First-principles data

amorphous Y2Si2O7, one triplet O2 molecule, at one cell's bottleneck, centred 1.75 Å from the nearest atom of the undisturbed glass, closest contact O to O 2.23 Å
functional: r²SCAN on r²SCAN+rVV10 geometries
remark: not checked against measurements; a learned potential made the glass; bonds of the glass change; the search can miss sites where the gas takes an electron or reacts; what the saddle joins is unconfirmed; the barrier is only a lower bound for its path; the gas is partly an ion, which semilocal DFT favours; some of the gas's spin passes to the glass; one of the path's saddles is unconfirmed, so the barrier may be too low; a lower path may be missing
permeation energy barrier ΔE_perm (top of the easiest pathway through the glass, with the free gas as zero): 3.01 eV
overall diffusion barrier along the optimal minimum-energy path (MEP) through the glass, referenced to the lowest-energy site: 2.49 eV

amorphous GeO2 network, one He atom, at one cell's bottleneck, in a ring of 6 Ge and 6 O atoms, centred 2.1 Å from the nearest atom of the undisturbed glass, closest contact He to O 2.43 Å
functional: rev-vdW-DF2 on r²SCAN+rVV10 geometries
remark: not checked against measurements; a learned potential made the glass
permeation energy barrier ΔE_perm (top of the easiest pathway through the glass, with the free gas as zero): 0.23 eV
overall diffusion barrier along the optimal minimum-energy path (MEP) through the glass, referenced to the lowest-energy site: 0.28 eV

amorphous CaMgSi2O6 network, one N2 molecule, at one cell's bottleneck, in a ring of 2 Mg, 4 Si and 6 O atoms, centred 1.74 Å from the nearest atom of the undisturbed glass, closest contact N to Mg 2.38 Å
functional: r²SCAN on r²SCAN+rVV10 geometries
remark: not checked against measurements; a learned potential made the glass; bonds of the glass change
permeation energy barrier ΔE_perm (top of the easiest pathway through the glass, with the free gas as zero): 2.22 eV
overall diffusion barrier along the optimal minimum-energy path (MEP) through the glass, referenced to the lowest-energy site: 1.78 eV

amorphous SnO2 network, one Kr atom
functional: r²SCAN+rVV10
remark: not checked against measurements; a learned potential made the glass; in some cells a lower path may be missing, or what the saddle joins is unconfirmed, or one of the path's saddles is unconfirmed, so the barrier may be too low, or the top is approximate, as no saddle converged
median activation energy of permeability for 5 model cells (peak of the lowest-barrier path across the glass, gas-phase reference): 5.97 eV
ZPVE-corrected permeation energy barrier (top of the easiest percolation path through the glass, free gas taken as zero, median over 5 cells): 5.99 eV
median diffusion barrier over 5 cells (highest point on the lowest-barrier path through the glass, relative to the lowest-energy site): 3.55 eV
E_diff incl. ZPE (top of easiest path through the glass vs. lowest site, median of 5 cells): 3.55 eV

amorphous GeS2 network, one Xe atom, at one cell's bottleneck, centred 1.48 Å from the nearest atom of the undisturbed glass, closest contact Xe to S 3.29 Å
functional: r²SCAN+rVV10
remark: not checked against measurements; a learned potential made the glass; the barrier is only a lower bound for its path; the top is approximate, as no saddle converged
permeation energy barrier ΔE_perm (top of the easiest pathway through the glass, with the free gas as zero): 1.20 eV
overall diffusion barrier along the optimal minimum-energy path (MEP) through the glass, referenced to the lowest-energy site: 1.33 eV
ZPE correction to the activation energy of permeation: 0.01 eV